Q: What does HSE06 give for S at the O position neighboring an interstitial F atom (S(O)–F(i)) in monoclinic hafnium oxide (P21/c, no. 14) (charge 0, spin 1/2, on the O site with 3 Hf at a mean 2.08 Å, about C1 symmetry, nucleus: S with 3 O at 2.24 to 2.53 Å, 4 Hf at 2.45 to 2.64 Å and 1 F at 2.54 Å, part of the defect and with the most spin) (remark: this charge is never the stable one)?
A: The quadrupole coupling eQVzz/h of ³³S is -29.8 MHz, the field-gradient asymmetry η is 0.10, the net spin on the atom (in its Voronoi cell) is 0.519 electrons, the net s spin on the atom (in its PAW sphere) is 0.013 electrons, the net p spin on the atom (in its PAW sphere) is 0.359 electrons and the net d spin on the atom (in its PAW sphere) is 0.005 electrons.

Q: What does DD-PBE0 on HSE06 geometries give for substitutional Ge neighboring substitutional S (Ge(Si)–S(Si)) in diamond cubic silicon (Fd-3m, no. 227) (charge +1, spin 1/2, about C3v symmetry, nucleus: S with 3 Si at 2.34 Å, part of the defect, 2.87 Å from the atom with the most spin)?
A: The quadrupole coupling eQVzz/h of ³³S is 14.3 MHz and the net spin on the atom (in its Voronoi cell) is 0.052 electrons.

Q: What does r2SCAN on HSE06 geometries give for C on the Si site neighboring S at the C position (C(Si)–S(C)) in 4H-silicon carbide (P63mc, no. 186) (4H polytype, charge +1, spin 1/2, on the hexagonal site of C and the quasi-cubic site of Si, about Cs symmetry, nucleus: S with 3 Si at 2.13 to 2.15 Å, part of the defect, 2.45 Å from the atom with the most spin)?
A: The quadrupole coupling eQVzz/h of ³³S is 15.1 MHz and the net spin on the atom (in its Voronoi cell) is 0.042 electrons.

Q: What does DD-PBE0 on HSE06 geometries give for Ga on the As site neighboring S at the As position (Ga(As)–S(As)) in cubic gallium arsenide (charge +1, spin 1, about Cs symmetry, nucleus: S with 4 Ga at 2.44 to 2.50 Å, part of the defect, 4.03 Å from the atom with the most spin) (remark: the ground state is unsure)?
A: The quadrupole coupling eQVzz/h of ³³S is 3.39 MHz and the net spin on the atom (in its Voronoi cell) is 0.004 electrons.

Task: estimate the DD-PBE0 on HSE06 geometries result for Hf at the Al position neighboring S at the N position (Hf(Al)–S(N)) in wurtzite aluminum nitride (charge +1, spin 1/2, about Cs symmetry, nucleus: S with 3 Al at 2.21 Å and 1 Hf at 2.41 Å, part of the defect, 2.41 Å from the atom with the most spin).
Answer: quadrupole coupling eQVzz/h of ³³S 1.99 MHz and net spin on the atom (in its Voronoi cell) 0.079 electrons

Task: estimate the DD-PBE0 on HSE06 geometries result for Cd at the Ga position neighboring S at the N position (Cd(Ga)–S(N)) in wurtzite gallium nitride (P63mc, no. 186) (charge +1, spin 1/2, about C1 symmetry, nucleus: S with 3 Ga at 2.22 to 2.24 Å and 1 Cd at 2.40 Å, part of the defect, 3.48 Å from the atom with the most spin).
Answer: quadrupole coupling eQVzz/h of ³³S 6.44 MHz and net spin on the atom (in its Voronoi cell) 0.017 electrons

Q: What does PBEsol on HSE06 geometries give for substitutional N neighboring substitutional S (N(C)–S(C)) in cubic diamond (carbon) (charge 0, spin 1/2, about Cs symmetry, nucleus: S with 3 C at 1.67 to 1.77 Å, part of the defect and with the most spin) (remark: this charge is never the stable one)?
A: The quadrupole coupling eQVzz/h of ³³S is 32.8 MHz and the net spin on the atom (in its Voronoi cell) is 0.219 electrons.